Calculated properties

At the r²SCAN level, Pb3OF4 (Imm2) shows a ρ of 7.77 g/cm^3 and an E_coh per atom of 4.01 eV per atom.
At the PBEsol level, Ir₂YLu (Fm-3m, no. 225) shows a magnetization M of 0.0 μ_B/atom.
According to r²SCAN+rVV10, SnYTlCl₆ (P3, no. 143) has a magnetization M of 0.0 μ_B/atom.
At the r²SCAN level, Be₂Li₂SbAs (P3m1, no. 156) shows a ρ of 4.17 g/cm^3, a signed distance to the hull of all other phases (positive above) of 51 meV per atom and an E_coh per atom of 3.11 eV per atom.